Computed values

We ran PET-OMat-S (machine-learned potential) on MnV₂ (I4/mmm, No. 139) (-1% biaxial strain in the (110) plane) and found that its strain energy is 2.534 meV/atom and its avg. in-plane stress (+ = tension) is -3.319 GPa. When BiK₂CsO₄ (I-42m, No. 121) (at 5 GPa) is calculated with GGA-PBEsol (remark: without LO-TO splitting), the top zone-centre optical mode is 641 cm-1. When In4PAsSb2 (Amm2) is calculated with PET-MAD-S 1.6 (machine-learned potential), the polycrystalline shear modulus in the Voigt-Reuss-Hill approximation is 22.67 GPa, the VRH Young's modulus is 59.17 GPa, the polycrystalline Poisson's ratio ν (Hill average) is 0.305, the empirically estimated Vickers hardness is 3.423 GPa, the polycrystalline longitudinal sound velocity is 3.850 km s⁻¹ and the polycrystalline transverse sound velocity is 2.040 km s⁻¹. We ran GGA-PBEsol on AlLiI₄ (I-4, No. 82) (-0.5% biaxial strain in the (100) plane) and found that its cell volume per atom is 38.9 Å³ per atom. We ran r²SCAN+D4 on AsOCl (P4/nmm, No. 129) and found that its calculated smallest valence-to-conduction band gap at the same k-point is 2.486 eV. We ran HSE06 hybrid DFT on AlIn₄CuTe₈ (P-42m, No. 111) and found that its frequency of the lowest Γ-point optical mode (negative values denote imaginary frequencies) is 37.63 cm-1. We ran r2SCAN meta-GGA on A15 V₃Si (Pm-3n, No. 223) (-3% uniaxial strain along [110], other dimensions held) (remark: without LO-TO splitting) and found that its top zone-centre optical mode is 386 cm-1. When NiVSi (Imma, No. 74) (on the lattice of NbNiSi) is calculated with rev-vdW-DF2, the density of states within about 0.2 eV of the Fermi energy is 0.942 states/eV per atom. When IrFeLaSi₂ (I-4m2, No. 119) is calculated with r2SCAN meta-GGA, the frequency of the lowest Γ-point optical mode (negative values denote imaginary frequencies) is 126.1 cm-1. When AlHfZrC (P-3m1, No. 164) is calculated with MACE-MPA-0 (machine-learned potential), the stiffness matrix element C44 is 89.77 GPa, the polycrystalline Poisson's ratio ν (Hill average) is 0.238, the polycrystalline longitudinal sound velocity is 5.764 km s⁻¹, the polycrystalline transverse sound velocity is 3.378 km s⁻¹ and the Debye temperature (elastic) is 434.5 K. We ran GGA-PBEsol on Al₃GaN₄ (C2/m, No. 12) (-1% biaxial strain in the (001) plane) (remark: without LO-TO splitting) and found that its top zone-centre optical mode is 731 cm-1. We ran r²SCAN+SOC on Rh₂TiV₃ (P4mm, No. 99) and found that its E_form is -0.38 eV/atom.